Computed values

PrAg2Sn2 intermetallic [I4/mmm], (104) face by r2SCAN+rVV10 → surface energy 0.95 J/m²